DFT results

indium gallium aluminum antimonide In2GaAlSb4 (P3m1, no. 156), (0001) biaxial strain, ε∥ = +2.4%, ε⊥ = 0
functional: PET-MAD-S 1.6 (machine-learned potential)
strain-induced change in total energy: 12.49 meV per atom
average in-plane stress (tensile positive): 2.475 GPa

Bi5GaSe4Te5 (P3m1, no. 156)
functional: GFN1-xTB (tight binding)
remark: without LO-TO splitting
top zone-centre optical mode: 219 cm⁻¹

lutetium scandium tantalum oxide LuScTa2O8 (P2, no. 3)
functional: MACE-MPA-0+D3(BJ) (machine-learned potential)
lowest ω_opt(Γ) (< 0 if imaginary): 93.32 cm⁻¹

lithium strontium aluminum fluoride LiSrAlF6 (P312, no. 149)
functional: GGA-PBE
E_form: -3.55 eV/atom